Calculated properties

[r2SCAN+rVV10] SnSe7 [P2, no. 3]: D_calc = 5.33 g/cc, decomposition energy ΔE_d (compound minus competing phases) = 14 meV atom⁻¹, cohesion energy = 2.95 eV per atom
[r²SCAN] MoCr3H4 [P63/mmc, no. 194]: D_calc = 6.66 g/cc, cohesion energy = 3.09 eV per atom, N(E_F) = 0.40 per eV per atom
[r2SCAN+rVV10] Y2Sc2ZrP3 [Ama2, no. 40]: D_calc = 4.79 g/cc, decomposition energy ΔE_d (compound minus competing phases) = 88 meV atom⁻¹, cohesion energy = 5.53 eV per atom, N(E_F) = 0.49 per eV per atom
[r²SCAN] ZrTi3CrMn3Fe4 [Pm, no. 6]: D_calc = 6.64 g/cc, cohesion energy = 4.43 eV per atom, N(E_F) = 0.607 per eV per atom
[r²SCAN] Hf3In2Ga [Pbcm]: D_calc = 11.23 g/cc, decomposition energy ΔE_d (compound minus competing phases) = 44 meV atom⁻¹, cohesion energy = 4.78 eV per atom
[r²SCAN] RbSr2AsI2 [Pmmn, no. 59]: D_calc = 4.09 g/cc, decomposition energy ΔE_d (compound minus competing phases) = 62 meV atom⁻¹, cohesion energy = 3.27 eV per atom
[r2SCAN+rVV10] VSbF8 [P-1, no. 2]: D_calc = 3.94 g/cc, decomposition energy ΔE_d (compound minus competing phases) = 29 meV atom⁻¹, cohesion energy = 4.27 eV per atom
[r²SCAN] Fe2Al2Si3 [I4/mmm, no. 139]: D_calc = 4.45 g/cc, decomposition energy ΔE_d (compound minus competing phases) = 195 meV atom⁻¹, cohesion energy = 4.42 eV per atom, N(E_F) = 0.25 per eV per atom
[r²SCAN] Sr3RuO5 [Pnnm]: D_calc = 5.63 g/cc, decomposition energy ΔE_d (compound minus competing phases) = 11 meV atom⁻¹, cohesion energy = 5.36 eV per atom, N(E_F) = 0.26 per eV per atom
[r2SCAN+rVV10] Zn3O2(CO3) [Cm, no. 8], no spin: D_calc = 5.11 g/cc, cohesion energy = 4.58 eV per atom
[r²SCAN] barium orthoarsenate (Ba3(AsO4)2) [R-3m, no. 166]: D_calc = 5.57 g/cc, decomposition energy ΔE_d (compound minus competing phases) = -171 meV atom⁻¹, cohesion energy = 5.18 eV per atom [expt.: density 5.612 g/cm³ (trigonal)]
[r²SCAN] LiNbO3-type lithium tantalate: D_calc = 7.45 g/cc, decomposition energy ΔE_d (compound minus competing phases) = -38 meV atom⁻¹, cohesion energy = 6.56 eV per atom [expt.: density 7.46 g/cm³ (trigonal (3m), single crystal)]
[r2SCAN+rVV10] Ru2InSb5 [P4/mmm, no. 123]: D_calc = 8.05 g/cc, decomposition energy ΔE_d (compound minus competing phases) = 264 meV atom⁻¹, cohesion energy = 3.76 eV per atom, N(E_F) = 0.23 per eV per atom
[r²SCAN] SnAt2 [P-3m1, no. 164]: D_calc = 6.58 g/cc, decomposition energy ΔE_d (compound minus competing phases) = -150 meV atom⁻¹
[r²SCAN] Sc5C3As [Pbam]: D_calc = 3.95 g/cc, decomposition energy ΔE_d (compound minus competing phases) = 23 meV atom⁻¹, cohesion energy = 5.94 eV per atom, N(E_F) = 0.05 per eV per atom
[r²SCAN] lithia (Li2O) [Fddd, no. 70]: D_calc = 1.99 g/cc, decomposition energy ΔE_d (compound minus competing phases) = 343 meV atom⁻¹, cohesion energy = 3.64 eV per atom [expt.: Li2O (Fm-3m): density 2.01 g/cm³ (288 to 293 K), cohesive energy 278.83 kcal/mol (single crystal, atomization enthalpy at 298.15 K)]
[r2SCAN+U] CoFe2In3AlO10 [P2/m, no. 10]: D_calc = 5.92 g/cc, decomposition energy ΔE_d (compound minus competing phases) = 26 meV atom⁻¹
[r²SCAN] Pd2HfO6 [Pbcn]: D_calc = 8.13 g/cc, decomposition energy ΔE_d (compound minus competing phases) = 59 meV atom⁻¹, cohesion energy = 5.02 eV per atom
[r²SCAN] PtGa2Sn2 [C2/c], no spin: D_calc = 9.03 g/cc, cohesion energy = 3.84 eV per atom, N(E_F) = 0.353 per eV per atom
[r2SCAN+rVV10] MnSc2HfSe6 [P63/mcm, no. 193]: D_calc = 5.58 g/cc, decomposition energy ΔE_d (compound minus competing phases) = 164 meV atom⁻¹, cohesion energy = 4.95 eV per atom, N(E_F) = 0.19 per eV per atom
[r²SCAN] Ni2Pd3 [I4/mmm, no. 139]: D_calc = 10.86 g/cc, cohesion energy = 4.31 eV per atom, N(E_F) = 1.051 per eV per atom
[r2SCAN+rVV10] GeSbBr8 [P-1, no. 2]: D_calc = 4.25 g/cc, decomposition energy ΔE_d (compound minus competing phases) = 54 meV atom⁻¹, cohesion energy = 2.42 eV per atom
[r²SCAN] Ta2RuAu [P4/mmm, no. 123]: D_calc = 16.35 g/cc, decomposition energy ΔE_d (compound minus competing phases) = 59 meV atom⁻¹, cohesion energy = 6.64 eV per atom, N(E_F) = 0.71 per eV per atom
[r2SCAN+rVV10] LaBiSnS5 [Pnma]: D_calc = 5.10 g/cc, decomposition energy ΔE_d (compound minus competing phases) = 84 meV atom⁻¹, cohesion energy = 4.27 eV per atom